Simulation summary

- AgAl12CuIr2 (space group P3m1), at 5 GPa: GGA-PBEsol electronic density of states near the Fermi level (within about 0.4 eV) 0.326 states/eV per atom
- Ti2TaVS8 (space group Cmm2), +0.5% biaxial strain in the (100) plane: GGA-PBE electronic density of states near the Fermi level (within about 0.4 eV) 0.446 states/eV per atom, spin polarization near the Fermi level 42.45 %, largest local spin magnetic moment μ_spin 1.433 μ_B
- Cd5HgSe6 (space group P-3m1), on the lattice of Cd5HgS6: GGA-PBEsol (remark: doubtful) electronic density of states near the Fermi level (within about 0.4 eV) 0.218 states/eV per atom
- FeMnNi9Pd (space group P4mm): SCAN electronic density of states near the Fermi level (within about 0.4 eV) 0.751 states/eV per atom, spin polarization near the Fermi level -58.06 %, largest local spin magnetic moment μ_spin 3.617 μ_B
- Cr2MoN4W (space group P3m1): r²SCAN (remark: doubtful) electronic density of states near the Fermi level (within about 0.4 eV) 0.571 states/eV per atom
- CuS4V2 (space group Fd-3m), -3% biaxial strain in the (110) plane, other dimensions held: r²SCAN electronic density of states near the Fermi level (within about 0.4 eV) 0.545 states/eV per atom, spin polarization near the Fermi level 87.18 %, largest local spin magnetic moment μ_spin 1.509 μ_B
- Ru2Co2Cu3Al7 (space group P4mm), at 12 GPa: LDA electronic density of states near the Fermi level (within about 0.4 eV) 0.384 states/eV per atom
- Mn2OSe (space group P-6m2), at 6 GPa: GGA-PBE (remark: doubtful) electronic density of states near the Fermi level (within about 0.4 eV) 0.479 states/eV per atom, spin polarization near the Fermi level 29.08 %, largest local spin magnetic moment μ_spin 4.441 μ_B
- NbWMo2S8 (space group Imm2), -0.5% biaxial strain in the (010) plane: vdW-DF electronic density of states near the Fermi level (within about 0.4 eV) 0.243 states/eV per atom, strain energy 0.734 meV per atom, direction-averaged in-plane stress σip (positive for tension) -1.173 GPa
- Mn2Ti Laves phase: TPSS electronic density of states near the Fermi level (within about 0.4 eV) 1.298 states/eV per atom
- orthorhombic CMo2: r²SCAN+SOC electronic density of states near the Fermi level (within about 0.4 eV) 0.545 states/eV per atom
- Al3C5Ta3 (space group P63/mmc), at 5 GPa: WC electronic density of states near the Fermi level (within about 0.4 eV) 0.250 states/eV per atom
- FeNiPt2 (space group Cmmm), +2% biaxial strain in the (001) plane, other dimensions held: GGA-PBE electronic density of states near the Fermi level (within about 0.4 eV) 1.164 states/eV per atom, largest local spin magnetic moment μ_spin 3.129 μ_B
- CoIr3 (space group Cmmm), +2.25% biaxial strain in the (001) plane, other dimensions held: PW91 electronic density of states near the Fermi level (within about 0.4 eV) 1.235 states/eV per atom, largest local spin magnetic moment μ_spin 1.551 μ_B
- Ge3Pt8Si5 (space group Pm), +0.5% biaxial strain in the (001) plane: GGA-PBE electronic density of states near the Fermi level (within about 0.4 eV) 0.250 states/eV per atom
- CSiTi4 (space group Imma): r²SCAN electronic density of states near the Fermi level (within about 0.4 eV) 0.733 states/eV per atom